Computed values

crystal, case, theory, remark, log10 of the rate constant of the reaction from the adsorbed state in s⁻¹ (250 °C)
amorphous HfO2 surface with an OH density of 6.7 nm⁻², "reaction O-H* + HfCpCl3 → O-HfCl3* + CpH (HfCpCl3 = trichloro(cyclopentadienyl)hafnium) at a full inhibitor layer of aniline (bound by aniline + OH* → C6H6N* + H2O; 4.2 per nm²), less one molecule per cell,, 1.19 nm² cell, gas at 10 Pa", transition-state theory on ωB97M-V//r2SCAN+rVV10, not checked against measurements; one patch of a glass that a learned potential made; with estimated vibrations, -1.5